According to DFT-r2SCAN, tetragonal ordered Ba0.2Ca0.8Pd in #123 (remark: metallic, and in good metals electrons carry most of the heat) has a bulk over shear modulus of 2.58, a longitudinal sound speed of 3.75 km/s, a transverse sound speed of 1.90 km/s, a mean sound speed of 2.12 km/s, a Debye temperature of 223 K and a minimum lattice thermal conductivity of 0.52 W/(m K). According to DFT-r2SCAN, one-dimensional long-period superstructure PdCu3 in P4/mmm (remark: metallic, and in good metals electrons carry most of the heat) has a bulk over shear modulus of 2.93, a longitudinal sound speed of 4.97 km/s, a transverse sound speed of 2.41 km/s, a mean sound speed of 2.71 km/s, a Debye temperature of 348 K and a minimum lattice thermal conductivity of 1.0 W/(m K). Experimentally, PdCu3 (disordered fcc (A1), Fm-3m) has a Debye temperature of 323 K (calorimetric). According to DFT-r2SCAN, BaSrCu2O4 in Amm2 has a bulk over shear modulus of 2.41, a longitudinal sound speed of 5.09 km/s, a transverse sound speed of 2.63 km/s, a mean sound speed of 2.94 km/s, a Debye temperature of 352 K and a minimum lattice thermal conductivity of 0.93 W/(m K). According to DFT-r2SCAN, orthorhombic PtLa2O4 in #64 has a bulk over shear modulus of 4.65, a longitudinal sound speed of 4.67 km/s, a transverse sound speed of 1.91 km/s, a mean sound speed of 2.16 km/s, a Debye temperature of 260 K and a minimum lattice thermal conductivity of 0.77 W/(m K). According to r2SCAN+rVV10, CaLa2GaN in P4/mmm (remark: metallic, and in good metals electrons carry most of the heat) has a bulk over shear modulus of 1.48, a longitudinal sound speed of 4.91 km/s, a transverse sound speed of 2.93 km/s, a mean sound speed of 3.24 km/s, a Debye temperature of 331 K and a minimum lattice thermal conductivity of 0.71 W/(m K). According to DFT-r2SCAN, TaCo6Al5 in Cmmm (remark: metallic, and in good metals electrons carry most of the heat) has a bulk over shear modulus of 1.55, a longitudinal sound speed of 6.65 km/s, a transverse sound speed of 3.91 km/s, a mean sound speed of 4.34 km/s, a Debye temperature of 564 K and a minimum lattice thermal conductivity of 1.5 W/(m K). According to DFT-r2SCAN, Sr8GaAl2 in C2/m (remark: metallic, and in good metals electrons carry most of the heat) has a bulk over shear modulus of 1.45, a longitudinal sound speed of 3.47 km/s, a transverse sound speed of 2.08 km/s, a mean sound speed of 2.30 km/s, a Debye temperature of 201 K and a minimum lattice thermal conductivity of 0.37 W/(m K). According to r2SCAN+rVV10, monoclinic C14H10Cl2Cu2N4 in #14 has a bulk over shear modulus of 2.95, a longitudinal sound speed of 3.36 km/s, a transverse sound speed of 1.62 km/s, a mean sound speed of 1.82 km/s, a Debye temperature of 247 K and a minimum lattice thermal conductivity of 0.76 W/(m K).